In2AsSb (P1) was studied in DFT (r2SCAN), where its lattice constant a equals 4.471 Å, its lattice constant b equals 7.756 Å and its lattice constant c equals 7.773 Å.
A S substitutional on Cl in Cu2Te2O5Cl2 (No. 81) (1 in every 8 substituted) was studied in DFT (r2SCAN) (remark: not the ground state), where its lattice constant a equals 7.707 Å, its lattice constant c equals 6.271 Å, its mean distance from the doped site to its nearest neighbour equals 2.146 Å and its change in volume per atom equals -0.481 %.
A Ti substitutional on Zr (next to 3 Ir and 4 P) in Zr2IrP (No. 2) (1 in every 16 substituted) was studied in DFT (r2SCAN), where its lattice constant a equals 3.809 Å, its lattice constant b equals 5.303 Å, its lattice constant c equals 7.572 Å, its mean distance from the doped site to its 7 nearest neighbours equals 2.754 Å and its change in volume per atom equals -0.847 %.
A Sb substitutional on Te (site 2 of 7) in Sn3Ge5SeTe7 (No. 1) (1 in every 14 substituted) was studied in DFT-PBEsol, where its lattice constant a equals 4.204 Å, its lattice constant b equals 7.475 Å, its lattice constant c equals 14.02 Å, its mean distance from the doped site to its 6 nearest neighbours equals 2.953 Å and its change in volume per atom equals -1.247 %.